[r2SCAN] Zn2GeSiN4 (space group I-4): ν of the strongest IR band = 647 cm-1, integrated IR intensity (strongest peak) = 2327 km/mol, sum of IR intensities = 7556 km/mol, highest polar longitudinal optical phonon frequency = 936 cm-1
[r2SCAN+rVV10 and PBEsol+U] Bi6MnSe10 (space group R-3m): ν of the strongest IR band = 84 cm-1, integrated IR intensity (strongest peak) = 4148 km/mol, sum of IR intensities = 7581 km/mol, highest polar longitudinal optical phonon frequency = 186 cm-1
[r2SCAN+U and HSE06] MgTiO(BO3) (space group P21/c): ν of the strongest IR band = 1145 cm-1, integrated IR intensity (strongest peak) = 1303 km/mol, sum of IR intensities = 6084 km/mol, highest polar longitudinal optical phonon frequency = 1468 cm-1
[r2SCAN] Li4Ta3NbO12 (space group R3): ν of the strongest IR band = 580 cm-1, integrated IR intensity (strongest peak) = 7416 km/mol, sum of IR intensities = 29552 km/mol, highest polar longitudinal optical phonon frequency = 911 cm-1
[r2SCAN+U and HSE06] Mg14ZnNiO16 (space group P4/mmm): ν of the strongest IR band = 401 cm-1, integrated IR intensity (strongest peak) = 9279 km/mol, sum of IR intensities = 19061 km/mol, highest polar longitudinal optical phonon frequency = 707 cm-1
[r2SCAN+U and HSE06] Ba2Ni(BO3)2 (space group C2/m): ν of the strongest IR band = 1197 cm-1, integrated IR intensity (strongest peak) = 2804 km/mol, sum of IR intensities = 8496 km/mol, highest polar longitudinal optical phonon frequency = 1329 cm-1
[r2SCAN] barium hexafluorohafnate (space group Cmme): ν of the strongest IR band = 444 cm-1, integrated IR intensity (strongest peak) = 483 km/mol, sum of IR intensities = 2294 km/mol, highest polar longitudinal optical phonon frequency = 557 cm-1
[r2SCAN] CaYCuSeS2 (space group Cmcm): ν of the strongest IR band = 213 cm-1, integrated IR intensity (strongest peak) = 785 km/mol, sum of IR intensities = 2285 km/mol, highest polar longitudinal optical phonon frequency = 322 cm-1
[r2SCAN+U and HSE06] MgNiPdF6 (space group P42nm): ν of the strongest IR band = 435 cm-1, integrated IR intensity (strongest peak) = 916 km/mol, sum of IR intensities = 2217 km/mol, highest polar longitudinal optical phonon frequency = 555 cm-1
[r2SCAN] PbZrO4 (space group I41md): ν of the strongest IR band = 318 cm-1, integrated IR intensity (strongest peak) = 2709 km/mol, sum of IR intensities = 7484 km/mol, highest polar longitudinal optical phonon frequency = 666 cm-1
[r2SCAN+rVV10 and r2SCAN] silver aluminum telluride (space group Pmn21): ν of the strongest IR band = 240 cm-1, integrated IR intensity (strongest peak) = 291 km/mol, sum of IR intensities = 865 km/mol, highest polar longitudinal optical phonon frequency = 373 cm-1